Simulation summary

compound, space group, system, method, remark, result
the reaction Si2H6* → SiH3SiH2* + H* on Si-terminated tetragonal WSi2(112) precovered with 8.0 Cl per nm², -, 1.24 nm² cell, harmonic transition-state theory on optB88-vdW//rev-vdW-DF2, the same calculation in rev-vdW-DF2 missed its lab check on clean surfaces' barriers; the surface itself rearranges; the layer has a lower arrangement that the search missed; the saddle has no imaginary mode on a rigid slab; may include a further rebuilding of the surface, "log10(k_1/s⁻¹), forward step, T = 200 °C 1.1; log10(k_1/s⁻¹), forward step, T = 300 °C 2.7; log10(k_1/s⁻¹), forward step, T = 400 °C 3.8"
Pt2Si, #139, "(110) surface, relaxed 1×1 slab with Pt and Si terminations, thickness 16.7 Å, interlayer spacing at the cut 1.39 Å, Pt-terminated side, Si at a depth of 1.24 Å from the outermost atom", r2SCAN meta-GGA, -, outward displacement from the ideal bulk position 0.13 Å; in-plane shift Δr_∥ from the bulk lattice site 0.00 Å; net Bader charge 1.70 e; shortest silicon-platinum distance 2.387 Å
polar orthorhombic (Pca21) ZrO2 with Sn on 6.25% of the cation sites, -, "(001) film at +2% biaxial strain, one quasi-random Zr30Sn2O64 cell, single domain, axis 1 the long one and 3 along the polarization as counted from fluorite", r2SCAN meta-GGA, not checked against measurements, piezoelectric stress constant e33 -2.31 C m⁻²; piezoelectric stress constant e31 -3.79 C m⁻²; piezoelectric stress constant e32 -2.34 C m⁻²; piezoelectric stress constant e15 -0.65 C m⁻²; piezoelectric stress constant e24 0.50 C m⁻²
acetic acid adsorbed on β-Si3N4(10-10) with 4.5 NH2 and 4.5 NH per nm², -, "coverage 0.76 per nm², intact", ωB97M-V//r2SCAN+rVV10, not checked against measurements, binding energy to the surface (negative if bound) -0.91 eV
monoclinic HfO2, P21/c, "Si on Hf's site next to Si on Hf's site, net spin 1 μB at charge -1 and 0 μB at charge -2", DD-r2SCAN, one charge is never the lowest (negative U); the host also self-traps holes; such values missed their lab check, vertical emission energy for radiative hole capture at charge state -2 4.04 eV
the gas-phase ion-pair formation e⁻ + Se(NEt2)(OH) → Se(NEt2)⁺ + OH⁻ + e⁻, -, -, PBE0-D3(BJ)//ωB97X-D3(BJ), not checked against measurements, "E_th (thermochemical, 0 K) 8.41 eV"
MgO, #225, "C atom occupying an O lattice site (CO), M_tot = 0 μ_B at q = +6, M_tot = 1 μ_B at q = +5", r2SCAN meta-GGA, it has rearranged away from the named sites; one charge is never the lowest (negative U); an unsure charge correction; one charge would lose its carrier to a band; this method missed its lab check, ε(5+/6+) − E_v -0.92 eV; E_c − ε(5+/6+) 6.61 eV
amorphous In-Zn oxide (In:Zn = 2:1), -, "O atom (bonded to 3 In; 3.15 Å from the defect) at an O vacancy (charge +2; the missing O was bonded to 3 In; nearest metals In at 2.0 Å, In at 2.5 Å, In at 3.4 Å, In at 3.5 Å and In at 3.7 Å)", HSE06 on r2SCAN geometries, such values missed their lab check; a learned potential made the glass, nuclear quadrupole coupling constant C_Q of ¹⁷O 5.67 MHz
interstitial C at the coincidence interface of B20 CoSi(001) with N-terminated TiN(111), -, "interfacial solute density of one atom per 1.15 nm², 6:15 surface cells in coincidence at 0°, TiN side strained by 1.5% and -2.4%", RPBE, "not checked against measurements; an idealized interface, with no sites tried inside the TiN; the host has moments that may be an artifact; the interface was relaxed in a higher electronic state", "ΔE_seg for the preferred segregation site, vs an interstitial site in bulk CoSi (<0 = bound) -3.73 eV"
reaction AlI3* → AlI2* + I* on Al/Rh-terminated RhAl(110) precovered with 4.9 I per nm², -, 1.01 nm² of surface per periodic cell, r2SCAN+rVV10//rev-vdW-DF2, "the same calculation in rev-vdW-DF2 missed its lab check on clean surfaces' barriers; an adsorbed state may be short-lived; the barrier may be too high, as the path starts above the reactants' lowest state; no saddle, and the path may rise further", "barrier along the proposed path, relative to the adsorbed reactant 0.29 eV"
Mg at the Σ7 symmetric tilt GB with (321) boundary plane and [-111] rotation axis in fcc Rh, -, areal solute density 1/0.81 nm⁻², RPBE, the same calculation in r2SCAN missed its lab check, min E_seg vs. substitutional solute in bulk Rh (E_seg < 0: segregation favored) -0.19 eV
"W(110), with half a layer of O in threefold hollows (2×1)", -, "N atom (in C6H18N3Ti; bonded to 2 C and Ti; one of 2 alike) of the adsorbed product of the step Ti(NMe2)4 → Ti(NMe2)3* + NMe2*, coverage 0.88 per nm²", RPBE ΔSCF on r2SCAN+rVV10 geometries, not checked against measurements; the product may have lower forms, N 1s BE shift vs. N bonded to 2 C and Ti in Ti(NMe2)4(g) (adsorbate-free surface WF added) -0.01 eV
reaction of TaF5 with CH3SH to form Ta(CH3S)F4 and HF in the gas phase, -, -, PBE0-D3(BJ)//ωB97X-D3(BJ), the same calculation in ωB97M-V missed its lab check on transition metals' reaction enthalpies, Δ_rH(298 K) 56.0 kJ mol⁻¹
alpha-Al2O3, R-3c, "interstitial Ta, in its lowest form at each charge", DD-r2SCAN, the supercell may bias an open shell's anisotropy; not checked against measurements, "algebraically smallest eigenvalue of P_ij, the elastic dipole tensor, in the +1 charge state with E_F at the valence-band edge (positive if the crystal expands) 35.3 eV; intermediate principal value of the elastic dipole tensor (positive = expansive) for charge state +1, Fermi level at the VBM 35.3 eV; largest principal value of the elastic dipole tensor in charge state +1 with the Fermi level at the VBM (positive for lattice expansion) 42.7 eV"
Ru, #194, "(0001) cleavage with Cr replacing Ru atoms at the fracture plane, Cr coverage 3.95 atoms nm⁻² or 1 per 4 primitive 1×1 cells, no net cell charge, cleavage through a 2.13 Å interlayer gap", r2SCAN meta-GGA, not checked against measurements; r2SCAN probably overstates the clean faces' magnetism, Griffith work of fracture after relaxation (both fracture surfaces together) 5.60 J/m2
amorphous oxide with a metal composition of In:Ga:Zn = 2:1:3, -, "O atom (bonded to 2 In and 2 Zn at 2.01 to 2.13 Å), non-defective cell, melt-quench realization 7", r2SCAN meta-GGA, "such values missed their lab check; a learned potential made the glass; the sign means little, as η is near 1", nuclear quadrupole coupling constant C_Q of ¹⁷O 0.90 MHz; η_Q 0.98
"free-standing Hf0.5Zr0.5O2 slab (parent phase: monoclinic P21/c, orientation: (011), cation layers: 8)", -, "alternating Hf and Zr planes, 1 O per surface per 38 Å² cell replaced by 2 Cl each", r2SCAN+rVV10, not checked against measurements, "surface stress f_xx (x along the 5.11 Å cell edge, tensile > 0) -1.60 N/m; surface stress perpendicular to the 5.11 Å cell edge (tensile positive) 1.29 N/m; shear surface stress along the 5.11 Å cell edge (absolute value) 0.40 N/m"
amorphous Ga-Zn oxide (Ga:Zn = 5:1), -, "Ga atom (bonded to 5 O at 1.90 to 1.96 Å), defect-free, quenched sample 8", HSE06 on r2SCAN geometries, such values missed their lab check; a learned potential made the glass, nuclear quadrupole coupling constant C_Q of ⁷¹Ga 21.1 MHz
beta-Ga2O3, -, "vacancy–H complex (V_Ga–H_i), on Ga bonded to 4 O at 1.84 Å on average, magnetization 1 μB per cell at charge -1 and 0 μB per cell at charge -2, not the lowest-energy form at charge -1", HSE06 hybrid DFT, "the carrier changes its orbital on the way; the host also self-traps holes; from an extrapolated curve; such barriers missed their lab check, and real ones can be far lower", "classical barrier to hole trapping by the defect in charge state -2, from configuration-coordinate curves 0.04 eV"
regular O atom near the interface of SiO2 on Si(110), -, "0.7 Å into the amorphous SiO2 from interface 1, total charge +1, reaction: H in a bond of the channel → H on the interface's O", r2SCAN + harmonic transition-state theory, one path at one site in one model; only H's modes are counted; no tunnelling; not checked against measurements, k_H/k_D for the reverse reaction at 125 °C 4.6; k_H/k_D for the reverse reaction at 400 °C 2.5
TiSi2, #63, "Mg atom occupying a Si lattice site (MgSi), lowest-energy inequivalent site, rich limits bounded by the elemental phases or spontaneous vacancy formation, competing compounds not considered", PBEsol on r2SCAN geometries, not checked against measurements, heat of solution of bulk magnesium at the Ti-rich limit -0.02 eV; heat of solution of bulk magnesium at the Si-rich limit 0.99 eV
amorphous oxide with a metal composition of In:Ga:Zn = 2:3:1, -, "In atom (bonded to 5 O and 1 H; to 7 O without the defect; 2.06 Å from the defect) at an O vacancy with one H 2.9 Å away (charge -1; as H on metal; the missing O was bonded to 2 In and 2 Ga; the metals nearest to the vacant site are Zn at 0.9 Å, In at 2.2 Å, In at 2.4 Å, Ga at 2.6 Å and Zn at 3.4 Å)", r2SCAN meta-GGA, "such values missed their lab check, which had only other elements; a learned potential made the glass; metals trap two of the electrons, and in HSE06 such forms are almost never as stable as charge +1", C_Q (e²qQ/h) of ¹¹⁵In 146 MHz; η_Q 0.81
Lu-doped antipolar orthorhombic Pbca ZrO2 with 6.25% Lu on the cation sites and 1.56% charge-compensating O vacancies on the O sites, -, "ε_xx = ε_yy = 0% referred to the polar phase's (111) plane, this phase's own lowest-energy orientation, one SQS realization, Zr30Lu2O63", DFT (PBEsol), not checked against measurements, pseudocubic short-axis length 5.038 Å; median of the three pseudocubic lattice parameters 5.100 Å; longest pseudocubic axis 5.253 Å
reaction RuCp2* → Ru(cyclo[CCHCHCHCH])(Cp)* + H* on Al/Ru-terminated RuAl(110), -, -, harmonic transition-state theory on r2SCAN+rVV10//rev-vdW-DF2, "the same calculation in rev-vdW-DF2 missed its lab check on barriers; an adsorbate's ring lies on the surface, and has nearly left its metal; the slab's lower magnetic state isn't used", "common logarithm of the rate constant of the back reaction in s⁻¹ per site, at 300 °C and unit coverages -7.5"
amorphous oxide with a metal composition of In:Ga:Zn = 2:1:2, -, "Zn atom (bonded to 4 O; 3.71 Å from the defect) at an O vacancy holding one H (charge -1; as H on metal; the missing O was bonded to 1 In, 1 Ga and 1 Zn; nearest metals Ga at 1.5 Å, Zn at 1.9 Å, In at 2.0 Å, Zn at 3.4 Å and Zn at 3.7 Å)", r2SCAN meta-GGA, "not checked against measurements; a learned potential made the glass; it may ionize in a larger cell; metals trap two of the electrons, and in HSE06 such forms are almost never as stable as charge +1; without the cell's charged background, about 0.2 eV higher per unit of positive charge; with the core hole its sign may differ", initial-state Zn 1s core-level binding energy shift relative to the Zn average in the defect-free film 0.01 eV; defect-induced initial-state shift in the Zn 1s binding energy of the same atom 0.17 eV
bare p(2×2) buckled-dimer (100) surface of germanium modified by adding 1.6 HBr per square nanometer, -, "recoil ejection of Br from the surface, primary knock-on atom Br in the topmost position, 1 Br–Ge bond to the slab, directed along the normal toward vacuum, 1.28 nm² cell, 0 K", RPBE on r2SCAN geometries, the same calculation in r2SCAN missed its lab check on differences between elements' cohesive energies, frozen-geometry removal energy E_rem of neutral Br 2.95 eV
"O vacancy near the SiO2/Si0.5Ge0.5(001) interface, with Si0.5Ge0.5 strained to Si", -, "5.7 Å into the amorphous SiO2 from interface 1, total charge 0, reaction: Si-Si + a free H atom → Si• + H-Si, or a bridge of H", LC-ωPBE, one path at one site in one model; not checked against measurements, "E_initial (ref. neutral site + isolated H atom) 0.02 eV; E_TS relative to the isolated neutral site and a free H atom 0.07 eV; relative energy of the final state, neutral site plus free H atom as reference -2.26 eV"
interstitial O near the HfO2/Ge(001) interface, -, "5.9 Å into the amorphous HfO2 from interface 1, the upper (001) face of Ge against HfO2, bonded to 3 Hf + 1 O at charge 0, bonded to 3 Hf at charge -2", TASK, one site in one model; one charge is only metastable; includes a wider rearrangement of the stack; the defect moves or rebonds away from this site; its depth differs with its charge; the same calculation in HSE06 missed its lab check, "ε(0/-2) − E_VBM, Ge -0.57 eV; ε(-1/-2) − E_VBM, Ge -1.31 eV"
clean CoSi2(111) surface with Si–Co–Si trilayer termination, -, "Cl atom (bonded to Mo, and to Si and Co of the surface) of intact adsorbed MoOCl4, 0.91 nm⁻² coverage", r2SCAN ΔSCF on r2SCAN+rVV10 geometries, "its lab check passed, but had no case like this; partly dissociated, with a bond stretched by over 18%; at best metastable, as a reacted form is lower", "binding energy of the Cl 2p3/2 photoemission line (zero at the Fermi level, calibrated using one measured line) 198.56 eV"
single In atom on free-standing 1L 1H-MoS2 with one S vacancy in the upper face at ε = +6% (biaxial tension), -, -, HSE06+rVV10 on r2SCAN+rVV10 geometries, the same calculation in r2SCAN+rVV10 missed its lab check, "−ΔE_ads at the most stable site, relative to the free atom 3.09 eV; relative energy of the permeation transition state (reference: isolated atom) -0.54 eV; relative energy of the deepest site (zero: adatom on pristine sheet) -0.52 eV; E_TS for penetration vs. adatom on the pristine sheet 2.03 eV"
monoclinic ZrO2, #14, "Ga–vacancy complex (GaZr–VO), charge -2, spin 1/2, on the O site with 3 Zr at a mean 2.09 Å, about C1 symmetry, nucleus: Zr with 7 O at 2.05 to 2.28 Å, 3.38 Å from the atom with the most spin", PBEsol on HSE06 geometries, -, net spin within the atom's Voronoi cell 0.060 electrons
amorphous Ga-Zn-O with Ga:Zn = 2:1, -, "Zn atom (bonded to 4 O; to 3 O without the defect; 3.70 Å from the defect) at an O vacancy holding one H (charge -1; as H on metal; the missing O was bonded to 2 Ga and 1 Zn; nearest metals Ga at 1.8 Å, Ga at 1.9 Å, Ga at 3.1 Å, Ga at 3.1 Å and Zn at 3.3 Å)", r2SCAN meta-GGA, "not checked against measurements; a learned potential made the glass; metals trap two of the electrons; without the cell's charged background, about 0.2 eV higher per unit of positive charge; with the core hole its sign may differ", initial-state Zn 1s core-level binding energy shift relative to the Zn average in the defect-free film -0.21 eV; defect-induced initial-state shift in the Zn 1s binding energy of the same atom -0.55 eV